First-principles data

* 2H-S<sub>2</sub>W in P6<sub>3</sub>/mmc, #194, Er<sub>W</sub> center: DD-RSH-CAM (remark: a charge may not be stable; this method missed its lab check; 4f levels left out) (-2/-3) level relative to the valence band maximum 1.57 eV, (-2/-3) level's depth below the conduction band minimum 0.05 eV
* substitutional Sb on the Ge site in a freestanding puckered GeS monolayer: dielectric-dependent range-separated hybrid r²SCAN (remark: the defect holds the carrier little better than the perfect sheet does; an unsure charge correction; such values missed their lab check) (-1/-2) level relative to the valence band maximum 3.62 eV, (-1/-2) level's depth below the conduction band minimum -0.16 eV, vacuum-aligned ε(-1/-2) -2.52 eV
* α-GaN, N<sub>i</sub>–N<sub>i</sub> center, most stable configuration of each charge state: DFT-r2SCAN (remark: not checked against measurements) (+1/0) level relative to the valence band maximum 1.59 eV, linear pressure coefficient of ε(+1/0) − E<sub>VBM</sub> -3 meV/GPa, pressure coefficient of the depth of the (+1/0) charge transition level below the conduction band edge 38 meV/GPa
* ordered Hf<sub>0.5</sub>Zr<sub>0.5</sub>O<sub>2</sub> in Cmmm, #65, Ta<sub>i</sub> center: DFT-HSE06 (remark: a lower state may be missing; spin-orbit coupling matters here, and is left out; less sure for a partly filled d or f shell; a charge may not be stable; the carriers may be the host's own; the host's gap may be too narrow; this method missed its lab check) (-1/-2) level relative to the valence band maximum 5.00 eV, (-1/-2) level's depth below the conduction band minimum 0.32 eV, (-2/-3) level relative to the valence band maximum 5.09 eV, (-2/-3) level's depth below the conduction band minimum 0.23 eV
* O<sub>3</sub>W in P2<sub>1</sub>/c, #14, Sn<sub>W</sub> center: DFT-HSE06 (remark: the host's gap is unsure) (-2/-3) level relative to the valence band maximum 2.80 eV, (-2/-3) level's depth below the conduction band minimum 0.31 eV
* Ti on Zr's site in free-standing monolayer 1T-ZrSe2: dielectric-dependent range-separated hybrid r²SCAN (remark: such values missed their lab check) (0/-1) level relative to the valence band maximum 1.34 eV, (0/-1) level's depth below the conduction band minimum 0.48 eV, vacuum-aligned ε(0/-1) -5.16 eV
* beta-N<sub>4</sub>Si<sub>3</sub>, C<sub>Si</sub>–H<sub>i</sub> center, net spin moment: 0 μB for charge +1, 1 μB for charge 0: DD-r²SCAN (remark: one charge is never the lowest (negative U)) (+1/0) level relative to the valence band maximum 3.38 eV, (+1/0) level's depth below the conduction band minimum 3.57 eV
* NO on Te's site in free-standing monolayer 2H-MoTe2: dielectric-dependent range-separated hybrid r²SCAN (remark: such values missed their lab check) (+1/0) level relative to the valence band maximum 0.35 eV, (+1/0) level's depth below the conduction band minimum 1.55 eV, vacuum-aligned ε(+1/0) -5.05 eV, (0/-1) level relative to the valence band maximum 1.20 eV, (0/-1) level's depth below the conduction band minimum 0.71 eV, vacuum-aligned ε(0/-1) -4.20 eV
* GaInO<sub>4</sub>Zn in P2/m, #10, Sn<sub>Ga</sub>–Va<sub>O</sub> center, cation-ordered structure, O site coordinated by 1 Ga + 3 In, average distance 2.15 Å, total magnetic moment 0 μB for q = +3 and 1 μB for q = +2, metastable configuration for q = +2: DFT-r2SCAN (remark: one charge is never the lowest (negative U); the pair isn't bound at some charges; this method missed its lab check) (+3/+2) level relative to the valence band maximum 0.59 eV, (+3/+2) level's depth below the conduction band minimum 1.20 eV
* substitutional C on the Se site in a freestanding puckered SnSe monolayer: r²SCAN+rVV10 (remark: one charge is never the lowest in HSE06 (negative U); such values missed their lab check) (0/-1) level relative to the valence band maximum 0.58 eV, (0/-1) level's depth below the conduction band minimum 0.81 eV, vacuum-aligned ε(0/-1) -4.08 eV
* Ta_W defect in freestanding single-layer 2H-WSe<sub>2</sub> at +2% biaxial strain: DFT-HSE06 (remark: depends on the cell's size; such values missed their lab check) (+1/0) level relative to the valence band maximum -0.21 eV, (+1/0) level's depth below the conduction band minimum 2.00 eV, vacuum-aligned ε(+1/0) -5.77 eV
* Si on Mo's site in free-standing monolayer 2H-MoS2: r²SCAN+rVV10+SOC (remark: such values missed their lab check) (+1/0) level relative to the valence band maximum -0.11 eV, (+1/0) level's depth below the conduction band minimum 1.84 eV, vacuum-aligned ε(+1/0) -6.23 eV, (0/-1) level relative to the valence band maximum 1.01 eV, (0/-1) level's depth below the conduction band minimum 0.72 eV, vacuum-aligned ε(0/-1) -5.11 eV
* zinc-blende GaAs in F-43m, interstitial W, in its lowest form at each charge: DD-r²SCAN (+1/0) level relative to the valence band maximum 0.91 eV, linear pressure coefficient of ε(+1/0) − E<sub>VBM</sub> -13 meV/GPa, pressure coefficient of the depth of the (+1/0) charge transition level below the conduction band edge 127 meV/GPa
* 4H-CSi in P6<sub>3</sub>mc, #186, P<sub>Si</sub> center, site 2a, first coordination shell 4 × C, average site–C distance 1.88 Å: r²SCAN with HSE06 band edges + a hydrogenic model with r²SCAN's band mass (remark: the host's gap may be too narrow; this method missed its lab check) (+1/0) level relative to the valence band maximum 3.09 eV, (+1/0) level's depth below the conduction band minimum 0.05 eV [lab value: CSi (4H, P63mc): defect level below the conduction band = 54 meV (for P, donor), defect level below the conduction band = 120 meV (for P, donor, cubic site)]
* ZrO2 in Pca21, vanadium (V, which isn't a vacancy) on Zr's site: r²SCAN with HSE06 band edges (remark: less sure for a partly filled d or f shell; the host's gap may be too narrow; this method missed its lab check) (+1/0) level relative to the valence band maximum 2.24 eV, (+1/0) level's depth below the conduction band minimum 3.26 eV, (0/-1) level relative to the valence band maximum 2.79 eV, (0/-1) level's depth below the conduction band minimum 2.71 eV, (-1/-2) level relative to the valence band maximum 4.38 eV, (-1/-2) level's depth below the conduction band minimum 1.12 eV
* ferroelectric LiO<sub>3</sub>Ta in R3c, #161, Mo<sub>Ta</sub> center: DFT-HSE06 (remark: a less sure level; less sure for a partly filled d or f shell; the host's gap is unsure) (+1/0) level relative to the valence band maximum 3.40 eV, (+1/0) level's depth below the conduction band minimum 2.08 eV, (0/-1) level relative to the valence band maximum 3.71 eV, (0/-1) level's depth below the conduction band minimum 1.78 eV, (-1/-2) level relative to the valence band maximum 4.03 eV, (-1/-2) level's depth below the conduction band minimum 1.46 eV